Computed values

Task: estimate the r2SCAN+rVV10 result for F2 on Si(111) whose top Si atoms each carry one CH3 (coverage 0.87 per nm², reacted: split into CH3F (with CH3 from the surface, unbound) and F (on Si), 1 F-F bond opened).
Answer: net Bader charge on the adsorbate's original atoms -1.57 e and vacuum level shift on adsorption 0.10 eV